DFT results

crystal, system, functional, remark, result
amorphous In-Ga-Zn oxide (In:Ga:Zn = 2:1:1), "Ga atom (bonded to 4 O; 2.57 Å from the defect) at an O vacancy (charge +2; the missing O was bonded to 2 In and 2 Ga; nearest metals In at 2.2 Å, In at 2.5 Å, Ga at 2.5 Å, Ga at 2.6 Å and In at 3.0 Å)", r2SCAN, such values missed their lab check; a learned potential made the glass; includes a lasting rearrangement of the glass, C_Q(⁷¹Ga) 22.9 MHz; quadrupolar asymmetry parameter η_Q 0.83
isolated Ga⁰–Ta⁰ atom pair, "energies in the center-of-mass system, classical scattering by the repulsive branch of the lowest state identified", scalar-relativistic MP2, "not checked against measurements; less sure, as one determinant describes the pair poorly", cross section for momentum transfer at an energy of 100 eV 4.45 Å²